Simulation summary

formula, symmetry, case, functional, remark, result, expt.
Mo8CuAg, P-1, -, DFT-LDA, -, density of states within about 0.4 eV of the Fermi energy 0.895 states/eV per atom, -
ordered Mg0.4Cd0.4Zn0.2S, Imm2, -, DFT (r2SCAN), without LO-TO splitting, highest Γ-point phonon frequency 402 cm⁻¹, -
AgAlSe2, P3m1, -, DFT (r2SCAN), -, crystallographic density D_x 5.678 g/cc; average nearest-neighbor distance 2.550 Å; cell parameter a 3.722 Å; lattice parameter c 7.136 Å; minimum pair distance r_min around Ag sites 2.540 Å, "AgAlSe2 (chalcopyrite, I-42d): density = 5.07 g/cm³ (X-ray)"
wurtzite ZnTe, -, "ε_[0001] = +4.5%, uniaxial", DFT (r2SCAN), -, strain energy per atom 15.02 meV atom⁻¹; stress along the uniaxial loading direction (positive for tension) 3.783 GPa, -
TiV2Mo9, Immm, -, DFT (r2SCAN), -, density of states within about 0.4 eV of the Fermi energy 0.578 states/eV per atom; maximum zone-centre vibrational frequency of the computational cell 305.0 cm⁻¹; mixing energy relative to VMo3 and TiMo3 in the Fm-3m structure -3.749 meV atom⁻¹, -
CaCoF6, R-3m, keeping the BaCoF6 lattice, WC, -, density of states within about 0.2 eV of the Fermi energy 0.754 states/eV per atom; spin polarization P close to the Fermi level -99.97 %; maximum site-projected spin moment 0.763 μB, -
zinc-blende BeTe, -, -, DFT (r2SCAN), -, cell parameter a 5.657 Å; crystallographic density D_x 5.012 g/cc; average nearest-neighbor distance 2.450 Å; mean Be–neighbor distance (4 nearest neighbors) 2.450 Å, "a = 5.59 Å (zincblende), density = 5.09 g/cm³"
MgPd3Ni2, P-3m1, -, DFT (PBEsol), -, enthalpy of formation -0.2 eV per atom, -